Calculated properties

Within SCAN, LaIr₅Al₂ (space group I4/mmm) (remark: doubtful: it includes the strain energy of another functional's geometry) is found to have an enthalpy of formation of -0.60 eV atom⁻¹.
Within r2SCAN, LaYAg2Te4 (space group P21) is found to have an enthalpy of formation of -1.13 eV atom⁻¹.